Calculations on the reaction [C11H19O2]* + Mo(CO)6 → [C11H19O2]Mo(CO)5* + CO at a full inhibitor layer of 2,2,6,6-tetramethyl-3,5-heptanedione (enol) (bound by Hthd + OH* → C11H19O2* + H2O; 1.8 per nm²), less one molecule per cell, on amorphous Al2O3 with 7.2 OH per nm² (1.11 nm² cell, gas at 10 Pa) with transition-state theory on rev-vdW-DF2//r2SCAN+rVV10 (remark: not checked against measurements; one patch of a glass that a learned potential made; the slab has a lower form; with estimated vibrations) yield a log10 of net reaction events per site per second at 150 °C, disregarding competing reactions of -16.4, a log10 of net reaction events per site per second at 250 °C, disregarding competing reactions of -13.5 and a log10 of net reaction events per site per second at 350 °C, disregarding competing reactions of -11.4.
Calculations on the reaction Ga (adatom) + Si (top layer) → Ga (top layer) + Si (adatom) (incorporation of an adatom) on clean strained Si(001)-(2×1), ε_∥ = −3.0% (2.22 nm² surface cell) with HSE06-D3(BJ)//r2SCAN+rVV10 (remark: not checked against measurements) yield an incorporation energy (negative if favourable) of 0.23 eV.
Calculations on CoAl in amorphous form (melt-quenched, begun with parallel moments, atoms at rest) with LDA + Kubo-Greenwood on PBEsol geometries (remark: the same calculation in PBEsol missed its lab check on glasses; a learned potential made the glass) yield a residual resistivity of one spin channel alone (spin parallel to the starting moments) of 310 μΩ cm and a residual resistivity of one spin channel alone (spin antiparallel to the starting moments) of 370 μΩ cm.
Calculations on the removal of one surface atom as SiO(g) on 2×1 dimer-reconstructed (100) face of Si0.5Ge0.5, with one Cl bonded to each dimer atom, once it has adsorbed 3.3 × 10¹⁴ O cm⁻² (1.23 nm² surface cell) with HSE06//r2SCAN+rVV10 (remark: not checked against measurements; a rebuilt layer, which a real surface needn't reach; an upper bound; one random arrangement of the alloy) yield an energy of removal at the most favourable site found, using surface ligands where any are needed of 4.12 eV.
Calculations on (cyclopentadienyl)tris(dimethylamido)hafnium adsorbed on a full inhibitor layer of benzenethiol (bound by PhSH + NH2* → C6H5S* + NH3; 3.4 per nm²), less one molecule per cell, on amorphous Si3N4 film surface with NH2 and NH site densities of 4.3 and 4.3 nm⁻², respectively (1.16 nm² periodic slab, gas held at 10 Pa) with transition-state theory on rev-vdW-DF2//r2SCAN+rVV10 (remark: not checked against measurements; one patch of a glass that a learned potential made; the slab has a lower form; with estimated vibrations) yield a log₁₀ of the equilibrium fractional surface coverage of the undissociated molecule at 250 °C, reactions excluded of -8.6.
With PBEsol ΔSCF on r2SCAN+rVV10 geometries, we obtain for a surface Mo atom (bonded to H and 10 Mo, and to B of the adsorbate; 0.1 Å above the adsorbate-free surface's top heavy atom; one of 3 alike) beside reacted B2H6 (split into B2H5 (on Mo) and H (on Mo)) on clean Mo(110) (adsorbed at an areal density of 0.89/nm²) (remark: its lab check passed, but had no case like this; other products may be lower) a Mo 3d5/2 core-level binding energy relative to E_F (calibrated against one experimental peak) of 227.81 eV and an E_B(Mo 3d5/2) − E_B(substrate Mo 3d5/2) of -0.09 eV.
Calculations on the gas-phase silylation Cu(iPr-amd) + SiH4 → Cu(SiH3) + HiPr-amd (HiPr-amd: N,N'-diisopropylacetamidine, iPr-amd: N,N'-diisopropylacetamidinate) with ωB97X-D3(BJ) yield a molar reaction entropy Δ_rS at T = 298 K and p = 1 bar of 25.3 J/(mol K) and a ZPE contribution to the enthalpy of reaction of 11.9 kJ mol⁻¹.
With r2SCAN+rVV10, we obtain for tetragonal (P42/nmc) ZrO2 with Ge on 3.12% of the cation sites (stress-free, one quasi-random Zr31GeO64 cell) (remark: this method missed its lab check) a ΔE vs. Pca2_1 of -2.2 meV per formula unit.
With rev-vdW-DF2, we obtain for the reaction SiCl3N(CH3)2* → SiCl2N(CH3)2* + Cl* on Si-terminated C54-TiSi2(111) (remark: not checked against measurements) a ΔE_rxn (species adsorbed separately) of -0.85 eV.
With rev-vdW-DF2, we obtain for crystalline Al(C6H15N)Br3 (C6H15N SMILES: CCN(CC)CC) (molecular crystal, space group Pna21, 4 formula units per primitive cell, an ordered model of a disordered crystal) a ρ_calc of 2.074 g cm⁻³, a shortest cell axis length of 7.365 Å, an intermediate lattice parameter of 12.031 Å and a maximum lattice parameter, max(a, b, c) of 13.294 Å.
Calculations on Hf solute at the CSL-matched Cu(111)‖Ru(0001) interface (1 solute per 0.72 nm², 13:12 surface unit cell match, twist angle 16.1°, Ru strain -2.7% and -2.7%) with DFT (PBEsol) (remark: the same calculation in r2SCAN missed its lab check; an idealized interface, with no sites tried inside the Ru; the conductor would break within itself first) yield a solute-induced change in the work of separation per solute atom in the Rice-Wang model, solute on the Cu side after fracture (negative = embrittling) of 0.67 eV.
With r2SCAN meta-GGA, we obtain for the Σ5 (001) twist grain boundary in diamond-cubic Ge (remark: not checked against measurements) a work of separation (W_sep) of 1.61 J/m^2.
With r2SCAN+rVV10, we obtain for NF3 adsorbed on Ru(0001), with a quarter layer of O in hcp hollows (2×2) (coverage 0.99 per nm², intact) (remark: at best metastable, as a reacted form is lower in r2SCAN+rVV10) a length of the shortest adsorbate-to-surface N-Ru bond of 2.19 Å and a maximum change in F–N bond length upon adsorption of 0.005 Å.
Calculations on the gas-phase dissociation AsH2Cl → AsH2 + Cl with CCSD(T)//ωB97X-D3(BJ) (remark: not checked against measurements) yield a ΔE_diss(0 K) of 3.07 eV.
Calculations on a Ga atom (bonded to 4 O; 3.14 Å from the defect) at an O vacancy (charge +2; the missing O was bonded to 2 In and 1 Ga; nearest metals Ga at 2.2 Å, In at 2.5 Å, In at 2.6 Å, Ga at 3.1 Å and In at 3.4 Å) in amorphous indium gallium zinc oxide with an atomic ratio of In:Ga:Zn = 1:4:1 with r2SCAN meta-GGA (remark: not checked against measurements; a learned potential made the glass; without the cell's charged background, about 0.2 eV higher per unit of positive charge; with the core hole its sign may differ) yield a Ga 1s binding energy shift in the initial-state approximation, relative to the Ga mean in the pristine film of 0.15 eV and a Ga 1s binding energy shift without final-state effects, relative to the same atom in the absence of the defect of 0.42 eV.
With LAK on r2SCAN geometries, we obtain for an O atom (bonded to 2 Ga and 1 Zn at 1.86 to 1.92 Å) in amorphous Ga-Zn-O with Ga:Zn = 1:1 (defect-free, melt-quenched sample 2) (remark: such values missed their lab check; a learned potential made the glass) an oxygen-17 quadrupolar coupling C_Q of 4.94 MHz.
With DD-PBE0 on HSE06 geometries, we obtain for the (Al_{Hf}–H_{i}) defect complex in monoclinic HfO2 (charge +1, spin 1/2, about C1 symmetry, nucleus: Al with 6 O at 1.87 to 2.18 Å, part of the defect, 2.93 Å from the atom with the most spin) (remark: a lower, rearranged state exists; the isotropic part lacks core polarization) a ²⁷Al isotropic hyperfine coupling constant of -1.52 MHz and a ²⁷Al anisotropic hyperfine constant b (A∥ = a + 2b) of 0.52 MHz.
Calculations on Ni3Ca2Ge2 in Pmma (r2SCAN-relaxed structure, b < c < a) with r2SCAN + Boltzmann transport with a constant mean free path (remark: this method missed its lab check; so anisotropic that a polycrystal's value can lie far from the mean) yield an apparent carrier conc. n_Hall at 295 K (from magnitude of avg. R_H) of 3.22 ×10²² cm⁻³ and a Hall mobility μ_H at 295 K per nanometer of mean free path of 0.975 cm² V⁻¹ s⁻¹.
Calculations on a Zn atom (bonded to 4 O; 3.24 Å from the defect) at interstitial H (charge -1; as a hydroxyl; nearest metals Zn at 2.5 Å, Ga at 2.6 Å, Zn at 2.6 Å, Ga at 2.8 Å and In at 2.8 Å) in amorphous InGaZnO4 (cooled at 270 K/ps) with LAK on r2SCAN geometries (remark: such values missed their lab check; a learned potential made the glass; it may ionize in a larger cell; metals trap two of the electrons, and in HSE06 such forms are almost never as stable as charge +1) yield a ⁶⁷Zn quadrupole coupling C_Q (eQV_zz/h) of -28.6 MHz.
With r2SCAN meta-GGA, we obtain for an O atom (bonded to 2 In and 2 Zn; 3.71 Å from the defect) at interstitial H (charge +1; as a hydroxyl; nearest metals Zn at 2.3 Å, In at 2.6 Å, In at 2.8 Å, In at 2.9 Å and Zn at 3.2 Å) in amorphous In-Zn oxide (In:Zn = 1:2) (remark: such values missed their lab check; a learned potential made the glass) an oxygen-17 quadrupolar coupling C_Q of 3.08 MHz and a quadrupolar asymmetry parameter η_Q of 0.23.
Calculations on gaseous MnCpF (name: (cyclopentadienyl)fluoromanganese) with PBE0-D3(BJ)//ωB97X-D3(BJ) (remark: not checked against measurements; a ground state's spin is unsure; the ion may have a lower form) yield an adiabatic electron affinity of 0.27 eV and a vertical detachment energy (VDE) of the anion of 1.42 eV.
Calculations on anatase-phase TiO2 with 2 Ti replaced by Al and 2 O replaced by F in a cell of 8 formula units (energetically preferred among sampled configurations, mechanically free, P2221 structure) with r2SCAN+rVV10 (remark: not checked against measurements) yield an average distance from Ti to its bonded neighbors of 1.933 Å, an effective CN of Ti atoms of 5.7, an average distance from Al to its bonded neighbors of 1.868 Å and an effective CN of Al atoms of 5.8.
Calculations on interstitial Hf in amorphous TiN (starting positions at the largest voids, after relaxation, mean over sites) with RPBE on r2SCAN geometries (remark: not checked against measurements; a learned potential made the glass; the glass settled further at some sites) yield a dissolution energy relative to bulk Hf of -0.55 eV.
With r2SCAN+rVV10, we obtain for the etch step HBr(g) → Br (on 3 Ag) + H (on 3 Ag) (HBr breaking its H-Br bond) on clean Ag(111) (1.15 nm² surface cell) (remark: not checked against measurements) an adsorption energy of the reactant in the initial state, negative when bound of -0.30 eV and a reaction energy relative to the separated reactants of -1.28 eV.
Calculations on a surface Co atom (bonded to 9 Co, and to C of the adsorbate; 0.1 Å above the adsorbate-free surface's top heavy atom; one of 3 alike) beside reacted AlMe2Cl (split into CH3Al (on Co), CH3 (on Co) and Cl (on Co)) on bare Co(0001) (coverage 1.19 per nm²) with RPBE ΔSCF on r2SCAN+rVV10 geometries (remark: its lab check passed, but had no case like this; its calibration, in a metal, may not carry over; other products may be lower; about the mean of a spin-split line) yield a Co 2p3/2 core-level binding energy relative to E_F (calibrated against one experimental peak) of 778.18 eV.
With HSE06-D3(BJ)//r2SCAN+rVV10, we obtain for the etch reaction NiCl2(s) + 2 C2H6(g) → Ni(C2H5)2(g) + 2 HCl(g) of NiCl2 bulk phase in R-3m (remark: only r2SCAN+rVV10 has a lab check's verdict) an overall reaction energy, normalized per atom removed of 5.94 eV.
With PBE0-D3(BJ), we obtain for the gas-phase reaction Mg(OH)2 → Mg(OH) + OH a r(Mg-O), leaving ligand, reactant geometry of 1.774 Å, a summed Wiberg-Mayer bond order to the departing ligand of 0.33, an inverse compliance constant of the breaking bond of 203 N/m, a q_Bader(LG), reactant (LG = leaving group) of -0.88 e and a vertical bond dissociation energy, electronic energy only of 438 kJ mol⁻¹.
Calculations on tricarbonyl(trimethylenemethane)ruthenium adsorbed on OH-terminated amorphous Ta2O5 (4.7 OH nm⁻²) (1.27 nm² supercell) with HSE06-D3(BJ)//r2SCAN+rVV10 (remark: not checked against measurements; one patch of a glass that a learned potential made; the slab has a lower form) yield a molecular adsorption energy, E(surface + molecule) − E(surface) − E(molecule) of -1.12 eV.
Calculations on TiO2 in the rutile structure with Ti partially replaced by Al and Ta (1 and 1, respectively, in 8 formula units) (lowest-energy configuration found, (101) film epitaxially strained to MoO2, space group P1, ideal rutile axes, single domain at 0 K and constant strain) with DFT (PBEsol) (remark: the same calculation in r2SCAN+rVV10 missed its lab check; for one orientation of the dopants; undoped rutile TiO2 comes out much too soft) yield a Tr(ε_static)/3 of 130, a static k value in the film thickness direction of 123, a static dielectric constant along a of 132, a static permittivity ε_b of 154 and a c-axis static κ of 102.
Calculations on an Al_{Zr} center in monoclinic ZrO2 (spin magnetic moments of 1 and 0 μB in charge states 0 and -1, respectively) with HSE06 hybrid DFT (remark: the same atoms are lower as another defect) yield a mass-weighted displacement ΔQ between charge states 0 and -1 of 2.79 amu^½ Å and a maximum atomic displacement between charge states 0 and -1 of 0.25 Å.
With r2SCAN+rVV10//rev-vdW-DF2, we obtain for AlCl(ads) on θ-phase CuAl2(001), Al termination (surface cell area 1.46 nm²) (remark: not checked against measurements; at best metastable in rev-vdW-DF2) a coverage-averaged adsorption energy at 10.9/nm², per adsorbate, negative when stable of -2.00 eV.
Calculations on hydrogen interstitial (H_i) in amorphous In-Ga oxide with In:Ga = 2:1 (simulation cell of 180 atoms, sample ID 1, Fermi level at the conduction band bottom, energies vs. ½H2) with r2SCAN meta-GGA (remark: a learned potential made the glass; not checked against measurements) yield an E_f at the most stable site (q = +1) of -1.53 eV, a formation energy at the most stable site in charge state -1 (hydride only at charge -1) of 1.24 eV and a minimum E_form over sites (q = -1, hydroxyl next to 2 trapped electrons) of 0.40 eV.